DFT-r2SCAN gives the (001) surface of YMg5Rh (space group Cmcm) (ending in Mg over Mg and Mg and, on the other side, ending in Mg over Mg and YRh) an average surface energy of the two slab faces of 0.96 J m⁻² and a mean direction-averaged surface stress (tensile positive) of 0.4 N/m.
DFT-r2SCAN predicts that a (110) slab of L12 TaRh3 (TaRh-terminated, with 2 Rh beneath and, on the other side, terminated by 2 Rh, with TaRh beneath) has an average surface energy of the two slab faces of 2.84 J m⁻² and a mean direction-averaged surface stress (tensile positive) of 1.8 N/m.
DFT-r2SCAN gives a (0001) slab of YbHgSn (space group P6_3mc, hexagonal) (Yb-terminated, with Hg beneath and, on the other side, Sn-terminated, with Hg beneath) an average surface energy of the two slab faces of 0.94 J m⁻² and a mean direction-averaged surface stress (tensile positive) of 0.3 N/m.
DFT-r2SCAN predicts that a (001) slab of BaPtGa3 (space group I4mm, tetragonal) (terminated by a half layer of Ba, with Ga beneath and, on the other side, terminated by a half layer of Ba, with Pt beneath) has an average surface energy of the two slab faces of 0.97 J m⁻² and a mean direction-averaged surface stress (tensile positive) of 0.7 N/m.
DFT-r2SCAN predicts that a (001) slab of Nb3VO8 (space group Cm, monoclinic) (terminated by 2 O, with O beneath and, on the other side, terminated by 2 O, with NbVO beneath) has an average surface energy of the two slab faces of 0.82 J m⁻² and a mean direction-averaged surface stress (tensile positive) of 3.4 N/m.
DFT-r2SCAN gives a (110) slab of cubic K2Sn2O3 (terminated by a half layer of K2Sn2, with O beneath) an average surface energy of the two slab faces of 0.66 J m⁻², an onset of empty surface states below the bulk CB edge of 1.32 eV and a mean direction-averaged surface stress (tensile positive) of 0.2 N/m.
DFT-r2SCAN predicts that the (011) surface of Sc4ZrN5 (space group Immm) (ending in N over Zr and, on the other side, ending in Sc over N, Sc, N, Sc, N and Sc) has an average surface energy of the two slab faces of 2.28 J m⁻² and a mean direction-averaged surface stress (tensile positive) of 0.5 N/m.
DFT-r2SCAN gives the (100) surface of Ti3Zn3N (space group Fd-3m) (ending in 4 Ti over Ti and, on the other side, ending in Ti over 2 Zn) an average surface energy of the two slab faces of 2.15 J m⁻² and a mean direction-averaged surface stress (tensile positive) of 0.9 N/m.
DFT-r2SCAN predicts that a (10-11) slab of ZrTiInN (space group P-3m1, trigonal) (Zr-terminated, with N beneath and, on the other side, In-terminated, with Ti and N beneath) has an average surface energy of the two slab faces of 1.62 J m⁻² and a mean direction-averaged surface stress (tensile positive) of 2.2 N/m.
DFT-r2SCAN predicts that the (001) surface of Hf3ZrGa2 (space group Fmm2) (ending in Hf over 2 Ga and, on the other side, ending in 2 Hf over Zr) has an average surface energy of the two slab faces of 2.18 J m⁻² and a mean direction-averaged surface stress (tensile positive) of 1.0 N/m.
r2SCAN+rVV10 predicts that a (10-11) slab of CdInSbS (space group R3m, rhombohedral) (terminated by a half layer of Cd, with Sb beneath and, on the other side, terminated by a half layer of Cd, with S beneath) has an average surface energy of the two slab faces of 0.68 J m⁻² and a mean direction-averaged surface stress (tensile positive) of -0.3 N/m.
DFT-r2SCAN gives a (100) slab of AgInCr4Se8 (space group F-43m, cubic) (terminated by a half layer of Ag, with 2 Se beneath) an average surface energy of the two slab faces of 0.50 J m⁻², an energy of occupied surface states above the valence band maximum of 0.24 eV and a mean direction-averaged surface stress (tensile positive) of 0.4 N/m.